Computed values

When PrOsPO (100) (#129) (terminated by PrOsPO over PrOsPO) is calculated with DFT (r2SCAN), the outer atoms move out from slab middle (Pr) is -0.10 Å, the outer atoms move out from slab middle (Os) is -0.17 Å, the outer atoms move out from slab middle (P) is -0.03 Å and the outer atoms move out from slab middle (O) is 0.07 Å.
We ran DFT (r2SCAN) on the (001) surface of LaMg4Rh (Pmma) (ending in La over 2 Mg) and found that its outer atoms move out from slab middle (La) is -0.22 Å.
When SrZnSb2 (410) (#62) (terminated by ZnSb over Sr) is calculated with r²SCAN+rVV10, the outer atoms move out from slab middle (Sb) is 0.14 Å and the outer atoms move out from slab middle (Zn) is -0.35 Å.
When the (111) surface plane of erlichmanite (osmium disulfide) (terminated by 3 S over S) is calculated with DFT (r2SCAN), the outer atoms move out from slab middle (S) is -0.21 Å.